Simulation summary

Calculations on the reaction [C6H6N]* + GaCl3 → Cl* + [C6H6N]GaCl2 at a full inhibitor layer of aniline (bound by aniline + OH* → C6H6N* + H2O; 4.2 per nm²), less one molecule per cell, on a-HfO2 (6.7 OH/nm²) (10 Pa gas pressure, 1.19 nm² cell) with transition-state theory on rev-vdW-DF2//r²SCAN+rVV10 (remark: not checked against measurements; from a constrained structure, not a true saddle; one patch of a glass that a learned potential made; with estimated vibrations) yield a log k (base 10, k in s⁻¹) for the surface reaction from the adsorbed state at 250 °C of 7.1.
With transition-state theory on r²SCAN+rVV10, we obtain for the reaction Ru(EtCp)2 → C14H17Ru* + H* (by C-H scission; Ru(EtCp)2 = bis(ethylcyclopentadienyl)ruthenium) at a full inhibitor layer of (diethylamino)trimethylsilane (bound by SiMe3(NEt2) → SiC7H18N* + ½ H2; 1.9 per nm²) on clean Ru(0001) (10 Pa gas pressure, 1.57 nm² cell) (remark: not checked against measurements; the inhibitors move aside, over an unknown barrier; with estimated vibrations) an Arrhenius Ea of the reaction from the adsorbed state at 250 °C of 0.74 eV, a log10 of the attempt frequency for reaction from the adsorbed state in s⁻¹ at 250 °C of 12.8, a log k (base 10, k in s⁻¹) for the surface reaction from the adsorbed state at 250 °C of 5.7, a common logarithm of the rate coefficient for the reverse process (per second) at 250 °C of 5.3 and a log10 γ (γ = reaction probability per collision) at 250 °C of -7.2.
Calculations on the reaction O-[C10H23Si]* + HfCp(NMe2)3 → O-Hf(C5H5)(NMe2)2* + [C10H23Si]NMe2 (HfCp(NMe2)3 = (cyclopentadienyl)tris(dimethylamido)hafnium) at a full inhibitor layer of (dimethylamino)dimethyl(octyl)silane (bound by SiMe2(nOct)(NMe2) + H* → SiC10H23* + C2H7N; 2.8 per nm²) on a-SiO2 (4.1 OH/nm²) (surface cell area 1.45 nm²) with r²SCAN+rVV10 (remark: an unconfirmed saddle; one patch of a glass that a learned potential made; the slab has a lower form) yield a reacting Si···N separation at the transition state of 1.89 Å, a reacting Hf···O separation at the transition state of 2.51 Å, a reacting Si···O separation at the transition state of 2.22 Å and a reacting Hf···N separation at the transition state of 2.31 Å.
With transition-state theory on rev-vdW-DF2//r²SCAN+rVV10, we obtain for MoO2Br2 adsorbed on a full inhibitor layer of (dimethylamino)trimethylsilane (bound by SiMe3(NMe2) → SiC5H14N* + ½ H2; 2.0 per nm²), less one molecule per cell, on clean W(110) (surface cell area 1.48 nm²) (remark: not checked against measurements; with estimated vibrations) an Arrhenius activation energy Ea,des for desorption of the intact molecule, T = 400 °C of 4.56 eV, a log10[k_des,mol (s⁻¹)] at 250 °C of -24.9, a log10[k_des,mol (s⁻¹)] at 400 °C of -15.0 and a log10[k_des,mol (s⁻¹)] at 550 °C of -8.8.
With transition-state theory on r²SCAN+rVV10, we obtain for the reaction Ru(chd)(CO)3 → Ru(CO)3* + chd* (Ru(chd)(CO)3 = tricarbonyl(1,3-cyclohexadiene)ruthenium) on clean Cu(111) (10 Pa gas pressure, 0.88 nm² cell) (remark: this method missed its lab check on sticking probabilities; a lower path may exist; a lower, reacted state exists; crowded by its periodic images) a common logarithm of the rate coefficient for the reverse process (per second) at 250 °C of 5.8 and a log10 of forward reaction events per site per second at 250 °C, disregarding the reverse reaction of 4.2.
Calculations on the reaction N-H* + Ir(MeCp)(chd) → N-Ir(chd)* + MeCpH (Ir(MeCp)(chd) = (1,3-cyclohexadiene)(methylcyclopentadienyl)iridium) on a-Si3N4 with an areal density of 4.3 per nm² for NH2 and 4.3 per nm² for NH (10 Pa gas pressure, 1.16 nm² cell) with transition-state theory on ωB97M-V//r²SCAN+rVV10 (remark: r2SCAN+rVV10 missed its lab check on sticking probabilities; a higher saddle may lie on the way; its edge-sharing tetrahedra may be unusually reactive; one patch of a glass that a learned potential made; the slab has a lower form) yield an Arrhenius Ea of the reaction from the adsorbed state at 250 °C of 2.12 eV, a log k (base 10, k in s⁻¹) for the surface reaction from the adsorbed state at 250 °C of -8.4 and a log10 γ (γ = reaction probability per collision) at 250 °C of -17.3.
With transition-state theory on r²SCAN+rVV10, we obtain for the reaction [C5HF6O2]* + MoO2Cl2 → Cl* + [C5HF6O2]MoO2Cl* at a full inhibitor layer of hexafluoroacetylacetone (enol) (bound by Hhfac → C5HO2F6* + ½ H2; 2.8 per nm²), less one molecule per cell, on clean TiN (100) facet (10 Pa gas pressure, 1.78 nm² cell) (remark: not checked against measurements; from a constrained structure, not a true saddle; its electronic state is in doubt; no saddle was found; with estimated vibrations) a log10 γ (γ = reaction probability per collision) at 400 °C of 0.0.
Calculations on the reaction O-H* + SiHCl3 → O-SiCl3* + H2 on a-Al2O3 (7.2 OH/nm²) (10 Pa gas pressure, 1.11 nm² cell) with transition-state theory on optB88-vdW//r²SCAN+rVV10 (remark: r2SCAN+rVV10 missed its lab check on sticking probabilities; a higher saddle may lie on the way; includes a surface proton's move; one patch of a glass that a learned potential made; other bonds change too; the slab has a lower form) yield a lg(r_net / s⁻¹) per site, competing pathways excluded, T = 150 °C of 2.3, a lg(r_net / s⁻¹) per site, competing pathways excluded, T = 250 °C of 1.6, a lg(r_net / s⁻¹) per site, competing pathways excluded, T = 350 °C of 1.1 and a lg(r_net / s⁻¹) per site, competing pathways excluded, T = 450 °C of 0.8.
With r²SCAN+rVV10, we obtain for the reaction O-H* + Hf(MeCp)2Me(OMe) → O-Hf(MeCp)2Me* + MeOH (Hf(MeCp)2Me(OMe) = methoxo(methyl)bis(methylcyclopentadienyl)hafnium) on Si(100)-(2×1), with one OH and one H on each dimer, and every OH on the same side of the row (1.18 nm² cell) (remark: this method missed its lab check on barriers) a transition-state energy relative to the adsorbed state of 0.50 eV and a transition-state energy relative to the separated reactants of -0.56 eV.
Calculations on Mo(CO)6 adsorbed on a full inhibitor layer of 3-hexyne (bound by hexyne → C6H9* + ½ H2; 3.3 per nm²) on clean Mo(110) (surface cell area 1.54 nm²) with transition-state theory on optB88-vdW//r²SCAN+rVV10 (remark: not checked against measurements; with estimated vibrations) yield an Arrhenius activation energy Ea,des for desorption of the intact molecule, T = 250 °C of 0.47 eV, a log10[k_des,mol (s⁻¹)] at 150 °C of 10.8, a log10[k_des,mol (s⁻¹)] at 250 °C of 11.9 and a log10[k_des,mol (s⁻¹)] at 350 °C of 12.6.